{"formula": "BaPd2Bi", "sg": "Pmmn", "xc": "r²SCAN+rVV10", "n(Ba 5p) per atom summed over filled states": 6.0, "mean energy of the filled barium 5p states measured from the Fermi level [eV]": -13.90, "n(Pd 4d) per atom summed over filled states": 9.5, "mean energy of the filled palladium 4d states measured from the Fermi level [eV]": -2.78, "n(Bi 6s) per atom summed over filled states": 1.7, "mean energy of the filled bismuth 6s states measured from the Fermi level [eV]": -11.36}
{"formula": "Ca2RhSn6", "sg": "Amm2", "xc": "r2SCAN", "n(Rh 4d) per atom summed over filled states": 8.6, "mean energy of the filled rhodium 4d states measured from the Fermi level [eV]": -2.39, "n(Sn 5s) per atom summed over filled states": 1.5, "mean energy of the filled tin 5s states measured from the Fermi level [eV]": -7.20, "n(Sn 5p) per atom summed over filled states": 2.8, "mean energy of the filled tin 5p states measured from the Fermi level [eV]": -2.59}
{"formula": "Ba2Pd4Ga3Si", "sg": "P-4m2", "xc": "r2SCAN", "n(Ba 5p) per atom summed over filled states": 5.9, "mean energy of the filled barium 5p states measured from the Fermi level [eV]": -13.29, "n(Pd 4d) per atom summed over filled states": 9.3, "mean energy of the filled palladium 4d states measured from the Fermi level [eV]": -3.29, "n(Ga 4s) per atom summed over filled states": 1.4, "mean energy of the filled gallium 4s states measured from the Fermi level [eV]": -6.21}
{"formula": "FePdPt2O6", "sg": "Cmmm", "xc": "r²SCAN+U", "n(O 2p) per atom summed over filled states": 4.9, "mean energy of the filled oxygen 2p states measured from the valence band edge [eV]": -4.85}
{"formula": "La2Rh12Si7", "sg": "P-6", "xc": "r2SCAN", "n(Si 3p) per atom summed over filled states": 2.6, "mean energy of the filled silicon 3p states measured from the Fermi level [eV]": -4.08}
{"formula": "Co2Ni3Pt4", "sg": "C2/m", "xc": "r2SCAN", "n(Co 3d) per atom summed over filled states": 7.6, "mean energy of the filled cobalt 3d states measured from the Fermi level [eV]": -2.94, "n(Ni 3d) per atom summed over filled states": 8.7, "mean energy of the filled nickel 3d states measured from the Fermi level [eV]": -2.17, "n(Pt 5d) per atom summed over filled states": 9.0, "mean energy of the filled platinum 5d states measured from the Fermi level [eV]": -3.77}
{"formula": "ordered YPd2Ge0.5Si1.5", "sg": "P-4m2", "xc": "r2SCAN", "n(Y 4d) per atom summed over filled states": 2.1, "mean energy of the filled yttrium 4d states measured from the Fermi level [eV]": -2.58, "n(Pd 4d) per atom summed over filled states": 9.2, "mean energy of the filled palladium 4d states measured from the Fermi level [eV]": -4.18, "n(Ge 4s) per atom summed over filled states": 1.4, "mean energy of the filled germanium 4s states measured from the Fermi level [eV]": -9.38}
{"formula": "Lu2GeBr2", "sg": "R-3m", "xc": "r²SCAN+rVV10", "n(Lu 5d) per atom summed over filled states": 1.9, "n(Lu 4f) per atom summed over filled states": 14, "mean energy of the filled lutetium 4f states measured from the valence band edge [eV]": -5.19, "n(Ge 4s) per atom summed over filled states": 1.3, "mean energy of the filled germanium 4s states measured from the valence band edge [eV]": -8.18, "n(Ge 4p) per atom summed over filled states": 3.4}